DD-PBE0 run on O interstitial in amorphous In-Zn-O (In:Zn = 1:2), at a site where it rests at charge 0 as a peroxide ion, with O bonded to Zn at 1.95 Å, Zn at 2.30 Å, In at 2.31 Å, and O bonded to Zn at 1.93 Å, Zn at 2.11 Å, Zn at 2.41 Å, Fermi level at the conduction band minimum, against ½O2 (remark: a learned potential made the glass; not checked against measurements, and a related check on crystals missed; a single hole may be bound too weakly; one site in one model) finished: defect formation energy, q = -1 = -0.09 eV
HSE06-D3(BJ)//r²SCAN+rVV10 run on (01-12) face of α-AlF3 after addition of one AlF3 formula unit, ligand transfer F* + SiCl2(CH3)2 → Cl* + SiFCl(CH3)2, which hands Cl to the added Al atom (originally bonded to 5 F), surface area of 1.92 nm² per cell (remark: not checked against measurements) finished: energy of adsorption before the reaction step (negative if bound) = -0.91 eV, reaction energy ΔE = E(separated products) − E(separated reactants) = -0.15 eV, ΔE from separated reactants to adsorbed products, prior to desorption = -1.48 eV, desorption energy of the product molecule = 1.34 eV
ωB97M-V//ωB97X-D3(BJ) run on gas-phase dissociation Ir(CO)(PMe3)⁻ → Ir(PMe3)⁻ + CO (remark: not checked against measurements; includes a large, rough spin-orbit shift; a ground state's spin is unsure) finished: reaction energy for dissociation at 0 K = 2.98 eV
DFT (LDA) run on rutile TiO2–HfO2 with (110) superlattice ordering, 3 and 1 cation planes in turn, stress-free, space group Pm, the ideal rutile cell's axes a ≤ b, single domain at 0 K and fixed strain (remark: the same calculation in r2SCAN+rVV10 missed its lab check; the rutile cell can't hold a distortion that may lower it; the cell is polar, so this may be a frozen ferroelectric's response; its symmetry isn't settled; undoped rutile TiO2 comes out much too soft) finished: minimum eigenvalue of the total (electronic + ionic) dielectric tensor = 33.0, principal static dielectric constant ε_2 (ε_1 ≤ ε_2 ≤ ε_3) = 98.6, highest principal value of the static permittivity tensor = 308
r²SCAN+rVV10//rev-vdW-DF2 run on surface reaction PH(ads) → H(ads) + P(ads) on Al/Co-terminated CoAl(110) (remark: not checked against measurements; the slab's lower magnetic state isn't used) finished: reaction energy with each species adsorbed separately = -0.67 eV
harmonic transition-state theory on rev-vdW-DF2 run on reaction Ru(Me-amd)(CO)2* → Ru(Me-amd)(CO)* + CO* on Ru(10-15), Me-amd: N,N'-dimethylacetamidinate (remark: this method missed its lab check on barriers) finished: log₁₀ of the forward rate constant k_f (s⁻¹) at 200 °C = 12.0, log₁₀ of the forward rate constant k_f (s⁻¹) at 300 °C = 12.2, log₁₀ of the forward rate constant k_f (s⁻¹) at 400 °C = 12.3, log₁₀(k_−1/s⁻¹), reverse step, per site with θ = 1 for each reacting adsorbate, T = 300 °C = 10.9
HSE06 (relaxed in HSE06) run on interstitial H in amorphous Ga-Zn oxide (Ga:Zn = 1:5) (remark: a learned potential made the glass; probably too shallow; leaves out levels buried in the valence band) finished: standard deviation among sites of the filled Kohn-Sham level of hydrogen, charge state -1 = 0.21 eV
r²SCAN+rVV10//rev-vdW-DF2 run on surface decomposition of SiIOH* to SiOH* + I* on the Si termination of tetragonal-phase MoSi2(112) (remark: the same calculation in rev-vdW-DF2 missed its lab check) finished: transition-state energy relative to the adsorbed reactant = 0.13 eV
DFT-r2SCAN run on hexagonal Ti5Si3 (#193), O diffusing interstitially, top of the minimum-energy path for diffusion along [001], 3 Ti in the first coordination shell of O (remark: rough, from a coarse k-mesh) finished: Ω_rel = 7.3 Å3
DFT (LDA) run on vacancy-compensated N-doped HfO2 in the antipolar Pbca phase (anion sites 9.38% N, O sites 4.69% vacant), unstrained Hf32O55N6 supercell (remark: not checked against measurements) finished: total energy relative to the ferroelectric orthorhombic phase (Pca21) = -12.8 meV per formula unit
RPBE//rev-vdW-DF2 run on an adlayer of acac on Al-terminated RuAl(100), 1.61 nm² cell, acac: acetylacetonate (remark: not checked against measurements; a forced packing, past saturation) finished: E_f/adsorbate (mean) at 5.6 per nm², gas references CH4, H2O and H2 = 7.04 eV
ωB97M-V//r²SCAN+rVV10 run on Si(111), with one CH3 on each top Si atom, etch step (*Si)3Si(CH3) + H2O(g) → (*Si)3Si(OH) + CH4(g) (H2O replacing CH3), surface area of 1.15 nm² per cell (remark: r2SCAN+rVV10 missed its lab check on barriers) finished: forward activation barrier starting from the adsorbed reactant = 2.85 eV, transition-state energy relative to the separated reactants = 2.74 eV, reverse barrier from the adsorbed products = 3.73 eV, E_a,overall (largest rise from any state to a later one, incl. desorption) = 2.85 eV
DFT-HSE06 run on baddeleyite-type HfO2, C–Si defect pair (C(O)–Si(Hf)), charge +3, spin 1/2, on the O site with 3 Hf at a mean 2.08 Å, about C1 symmetry, nucleus: Hf with 6 O at 2.02 to 2.23 Å and 1 C at 2.71 Å, 2.71 Å from the atom with the most spin (remark: the isotropic part lacks core polarization) finished: ¹⁷⁷Hf A-tensor eigenvalue of smallest magnitude = -5.72 MHz, intermediate-magnitude principal value of the ¹⁷⁷Hf hyperfine tensor = -19.0 MHz, largest-magnitude principal value of the ¹⁷⁷Hf hyperfine tensor = -20.2 MHz
r²SCAN+rVV10 run on charge-compensated Y/Sc co-doped polar orthorhombic Hf0.5Zr0.5O2 (Pca2_1) with Y on 3.12% and Sc on 3.12% of cation sites and vacancies on 1.56% of O sites, cell and ions relaxed to zero stress, single Hf15Zr15YScO63 SQS cell finished: crystallographic density = 7.986 g/cm3, effective frequency of the polar phonons = 307 1/cm
a collision-limit estimate on r²SCAN-D4//PBE0-D3(BJ) run on gas-phase reaction Nb(NtBu)(OH)3 → Nb(NtBu)(OH)2 + OH (remark: not checked against measurements) finished: log10 of an upper bound on the high-pressure rate constant in s⁻¹ at 200 °C = -34.7, log10 of an upper bound on the high-pressure rate constant in s⁻¹ at 300 °C = -25.3, log10 of an upper bound on the high-pressure rate constant in s⁻¹ at 400 °C = -18.7
r²SCAN+rVV10 run on amorphous Si3N4 with 4.3 NH2 and 4.3 NH per nm², reaction N-H* + Ru(EtCp)2 → N-Ru(EtCp)* + EtCpH (Ru(EtCp)2 = bis(ethylcyclopentadienyl)ruthenium), 1.16 nm² cell (remark: one patch of a glass that a learned potential made; the slab has a lower form) finished: Bader atomic charge of the N atom taking part in the reaction, at the transition state = -1.56 e, Bader atomic charge of the H atom taking part in the reaction, at the transition state = 0.29 e, Bader atomic charge of the Ru atom taking part in the reaction, at the transition state = 0.79 e
PBEsol ΔSCF on r²SCAN+rVV10 geometries run on adsorbate-free Co(0001), C atom (in C6H6N; bonded to N and 2 C, and to Co of the surface) of the adsorbed product of the step aniline → NHPh* + H* (aniline dissociates at a bond to H), adsorption density 1.19 nm⁻² (remark: its lab check passed, but had no case like this; the product may have lower forms) finished: E_B(C 1s) (E_F = 0, calibrated to one experimental line) = 285.38 eV
PBEsol ΔSCF on HSE06 geometries run on overlayer of Al2O3 on (001)-oriented In0.5Ga0.5As terminated by cations, Ga atom (bonded to 3 As at 2.38 to 2.44 Å; 3.2 Å from the defect's centre; 3.9 Å into the In0.5Ga0.5As from the interface) at an As vacancy (charge +1; 1.9 Å into the In0.5Ga0.5As from the interface) in a stack (remark: atoms' shifts narrowly missed their lab check; one small model of the interface; the alloy is an ordered stand-in) finished: defect-induced shift in the Ga 2p binding energy of the same atom = 0.39 eV, ΔE_B^initial(Ga 2p) vs. the same atom without the defect = 0.46 eV, core-hole screening contribution to the Ga 2p shift with respect to the same atom in the absence of the defect = -0.07 eV
CCSD(T)//ωB97X-D3(BJ) run on the gas-phase dissociative ionization e⁻ + SiH3(StBu) → SiH2(StBu) + H⁺ + 2 e⁻ (remark: not checked against measurements) finished: thermodynamic threshold energy at 0 K = 17.39 eV
ωB97M-V/SMD//B3LYP-D4 run on HF-assisted Si(NH2)2F-NHSiH3 + H2O reaction (aqueous Si–N cleavage, silicon nitride cluster model), 3 additional explicit water molecules, 1 M etchant, associative mechanism (remark: this method missed its lab check) finished: electronic energy of the sixth intermediate relative to the separated reactants (adduct) = -154.6 kJ/mol, electronic energy of the seventh transition state relative to the separated reactants (Si-N breaks) = -131.5 kJ/mol, electronic energy of the product complex relative to the isolated reactants = -161.2 kJ/mol
RPBE run on tetragonal Mo5Si3 (#140), C-for-Si substitution, Wyckoff position 8h, occupied by Si (remark: not checked against measurements) finished: E_f − E_f,min for C sites, Mo-rich limit bounded by zero native defect formation energy = 0.00 eV, E_f − E_f,min for C sites, Si-rich limit bounded by zero native defect formation energy = 0.92 eV, formation energy above that of the most favorable C site, for chemical potentials at the middle of their allowed range = 0.09 eV
rev-vdW-DF2 run on COOH(a) → CO2(a) + H(a) on IrAl(110)-Al/Ir finished: O-H separation at the saddle point for the dissociating bond = 1.41 Å, TS imaginary mode frequency with a frozen slab (absolute value) = 1199 1/cm, Bader charge on the adsorbate in the transition state (net) = -0.86 e, zero-point energy correction to the forward activation energy = -0.21 eV
r²SCAN+rVV10 run on chlorinated rutile TiO2(110), with 2.6 terminal Cl and 2.6 bridging Cl per nm², surface O atom (bonded to 3 Ti; 2.4 Å below the surface's top heavy atom; one of 12 alike) finished: O-Ti bond length (min) = 1.95 Å, largest bonded O–Ti distance = 1.99 Å
B2GP-PLYP-D3(BJ)//ωB97X-D3(BJ) run on gas-phase DEA channel GaH2(NiPr2) + e⁻ → GaH2 + NiPr2⁻ (remark: not checked against measurements) finished: thermodynamic threshold energy at 0 K = 2.75 eV
HSE06 on r²SCAN geometries run on amorphous In-Zn oxide (In:Zn = 2:1), In atom (neighbours O at 2.07, 2.13, 2.15, 2.23 and 2.24 Å; nearest metal Zn at 3.03 Å; 2.29 Å from the defect) at an O vacancy (charge +1; the missing O was bonded to 3 In; nearest metals In at 1.8 Å, In at 2.3 Å, In at 3.4 Å, In at 3.6 Å and In at 3.7 Å) (remark: not checked against measurements; a learned potential made the glass; it may ionize in a larger cell; this method's Ga and In couplings were 30 to 70% too small in two measured radicals; the isotropic part lacks core polarization; this form is never the stable one in HSE06) finished: ¹¹⁵In isotropic hyperfine coupling constant = 712 MHz, ¹¹⁵In hyperfine coupling tensor principal component (smallest in magnitude) = 675 MHz, principal value of A(¹¹⁵In) with the second-largest magnitude = 678 MHz, principal hyperfine parameter A_ii of ¹¹⁵In (largest in magnitude) = 783 MHz
HSE06 on r²SCAN geometries run on Pb-doped Ge (Fd-3m, 3.12 at.% substitutional Pb, 1.4×10²¹ cm⁻³), periodic neutral impurities, r2SCAN lattice of the undoped host, spin-orbit coupling neglected, conduction band minimum taken at the L point (remark: not checked against measurements) finished: Γ-valley energy relative to the conduction band minimum in the undoped host = -0.047 eV, Γ-valley energy relative to the conduction band edge (doped minus undoped) = 0.013 eV, energy of the conduction-band valley 0.81 of the way from the zone centre to X in the undoped crystal, measured from the conduction-band edge = 0.323 eV, doping-induced change in the Δ-valley energy (k = 0.81 ΓX) relative to the conduction band edge = -0.008 eV
r²SCAN + spin-orbit coupling + Boltzmann transport with a constant mean free path run on B2 IrLu, r²SCAN geometry (remark: not checked against measurements) finished: relative resistivity change in a transverse magnetic field (orbital effect, averaged over three axes, B times mean free path of 100 T nm) = 4.8 %, relative resistivity change in a transverse magnetic field (orbital effect, averaged over three axes, B times mean free path of 1000 T nm) = 97 %, longitudinal orbital magnetoresistance Δρ/ρ at Bℓ = 100 T nm, averaged over three axes = 0.34 %, longitudinal orbital magnetoresistance Δρ/ρ at Bℓ = 1000 T nm, averaged over three axes = 2.4 %
HSE06 ΔSCF on r²SCAN geometries run on α-Al2O3 (#167), vacancy–vacancy defect pair (V(O)–V(O)), charge 0, atom: Al with 4 O at 1.87 to 2.06 Å, 1.7 Å from the defect (remark: such values missed their lab check, which had only other elements) finished: Al 2p core-level shift relative to the perfect crystal = -0.83 eV
DFT-r2SCAN run on O-site N dopant in amorphous InGaZnO (In/Ga/Zn = 5/1/6), E_F = E_C, μ = ½E(N2) and ½E(O2), site with original d(O–Ga) = 1.82 Å, d(O–Zn) = 1.85 Å, d(O–In) = 2.06 Å (remark: a learned potential made the glass; not checked against measurements, and a related check on crystals missed; a single hole may be bound too weakly; one site in one model) finished: defect formation energy, q = 0 = 4.37 eV
r²SCAN+rVV10 run on one tungsten atom on an unsupported 1T-phase HfSe2 monolayer with one selenium vacancy on the upper side, adatom arriving from the upper side, at its relaxed position finished: Bader effective charge of W, positive for electron loss = -0.12 e, W magnetic moment (Hirshfeld) = 0.00 μ_B, spin moment of the whole cell (N↑ − N↓) = 0 μ_B, distance of closest approach between W and Se atoms = 2.47 Å, distance of closest approach between W and Hf atoms = 2.75 Å
DFT-HSE06 run on C49 HfSi2 (#63) (remark: not checked against measurements) finished: Fermi surface area (both spin channels included) = 13.7 Å⁻², Fermi velocity averaged over the Fermi surface = 7.95 ×10⁵ m/s, density of states at the Fermi level = 0.191 states/(eV atom)
a collision-limit estimate on PBE0-D3(BJ) run on gas-phase reaction Co(CO)2(NO)(NMe3) → Co(CO)2(NO) + NMe3 (remark: not checked against measurements) finished: log10 of an upper bound on the high-pressure rate constant in s⁻¹ at 200 °C = 7.5, log10 of an upper bound on the high-pressure rate constant in s⁻¹ at 300 °C = 9.5, log10 of an upper bound on the high-pressure rate constant in s⁻¹ at 400 °C = 10.9